Simulation summary

methylated amorphous SiO2 (a model of SiOCH), with 2.8 Si-CH3 and 1.4 OH per nm², carrying the product of O-H* + Ru(EtCp)(NC4H4) → O-Ru(EtCp)* + pyrrole, reaction Ru(EtCp)* + H2 → RuH* + EtCpH, 1.45 nm² supercell, gas pressure 10 Pa by transition-state theory on ωB97M-V//r2SCAN+rVV10 (remark: not checked against measurements; from a constrained structure, not a true saddle; one patch of a glass that a learned potential made; the adsorbed and transition states count from slightly different forms of the surface; the reference surface relaxed to a lower form; the slab may have a lower form; with estimated vibrations) => log10 of the net rate per site in s⁻¹, ignoring competing reactions (150 °C) -27.3, log10 of the net rate per site in s⁻¹, ignoring competing reactions (250 °C) -20.5, log10 of the net rate per site in s⁻¹, ignoring competing reactions (350 °C) -15.9, log10 of the net rate per site in s⁻¹, ignoring competing reactions (450 °C) -12.6
hydroxylated monoclinic HfO2(-111), with 2.3 terminal OH and 2.3 bridging OH per nm², reaction [C6H5N]H* + Ru(EtCp)2 → [C6H5N]Ru(EtCp)* + EtCpH (Ru(EtCp)2 = bis(ethylcyclopentadienyl)ruthenium) at a full inhibitor layer of aniline (bound by aniline + OH* → C6H6N* + H2O; 4.6 per nm²), 1.31 nm² cell by rev-vdW-DF2//r2SCAN+rVV10 (remark: not checked against measurements; from a constrained structure, not a true saddle) => transition-state energy (relative to the separated reactants) 10.04 eV, activation barrier (from the adsorbed state) 10.59 eV
bare W(110), reaction Hf(NMe2)4 → C8H23HfN4* + H* (by C-H scission; Hf(NMe2)4 = tetrakis(dimethylamido)hafnium) at a full inhibitor layer of benzoic acid (bound by PhCOOH → C7H5O2* + ½ H2; 2.0 per nm²), less one molecule per cell,, 1.48 nm² cell by r2SCAN+rVV10 (remark: not checked against measurements) => transition-state energy (relative to the separated reactants) -1.98 eV, activation barrier (from the adsorbed state) 0.31 eV, shift of the transition-state energy by the inhibitor (inhibited less uninhibited surface, each at its best site) 1.63 eV, reaction energy (from the separated reactants to the adsorbed products) -2.46 eV
bare (100) face of TiN, reaction [C2H6N]* + RuCpEt(CO)2 → [C2H6N]Ru(C5H5)Et(CO)* + CO (RuCpEt(CO)2 = dicarbonyl(cyclopentadienyl)(ethyl)ruthenium) at a full inhibitor layer of bis(dimethylamino)dimethylsilane (bound by SiMe2(NMe2)2 → SiC4H12N* + C2H6N*; 1.1 per nm²), less one molecule per cell,, 1.78 nm² of surface per supercell by rev-vdW-DF2//r2SCAN+rVV10 (remark: not checked against measurements; an unconfirmed saddle) => transition-state energy (relative to the separated reactants) 1.52 eV, activation barrier (from the adsorbed state) 2.33 eV
clean Cu(111) surface, reaction Ta(NtBu)(NMe2)3 → Ta(NtBu)(NMe2)2* + NMe2* (Ta(NtBu)(NMe2)3 = (tert-butylimido)tris(dimethylamido)tantalum) at a full inhibitor layer of butanethiol (bound by BuSH → C4H9S* + ½ H2; 6.1 per nm²), 1.48 nm² supercell, gas pressure 10 Pa by transition-state theory on optB88-vdW//r2SCAN+rVV10 (remark: not checked against measurements; a higher saddle may lie on the way; a product has no bond to the surface, and might desorb; a surface atom is drawn up, over an unknown barrier; from a constrained structure, not a true saddle; includes a rearrangement of the surface; with estimated vibrations) => log10 of the reverse rate constant in s⁻¹ (250 °C) 6.6
bare Co(0001), tricarbonyl(trimethylenemethane)ruthenium adsorbed on a full inhibitor layer of butylphosphonic acid (bound by BuPO3H2 → PC4H10O3* + ½ H2; 5.4 per nm²), 1.47 nm² cell by r2SCAN+rVV10 => shortest distance from the molecule's O to an inhibitor's H 2.60 Å, height of the precursor's Ru above the undisturbed layer's top heavy atom 3.6 Å, net Bader charge of the adsorbed molecule -0.01 e
NH2/H-terminated Si(100)-(2×1) (one of each per dimer, all NH2 on the same side of the dimer row), reaction Si-H* + MoCl5 → Si-Cl* + MoHCl4, 1.18 nm² of surface per supercell by rev-vdW-DF2//r2SCAN+rVV10 (remark: r2SCAN+rVV10 missed its lab check on barriers; includes a rearrangement of the surface; the adsorbed molecule has a nearly broken bond) => activation barrier (from the adsorbed state) 1.22 eV
clean Ru(0001) surface, reaction TaCl5 → TaCl4* + Cl* at a full inhibitor layer of butanethiol (bound by BuSH → C4H9S* + ½ H2; 5.7 per nm²), 1.57 nm² of surface per supercell by r2SCAN+rVV10 (remark: not checked against measurements; an unconfirmed saddle; the inhibitors move aside, over an unknown barrier) => transition-state energy (relative to the separated reactants) 0.90 eV, activation barrier (from the adsorbed state) 1.56 eV, shift of the transition-state energy by the inhibitor (inhibited less uninhibited surface, each at its best site) 4.84 eV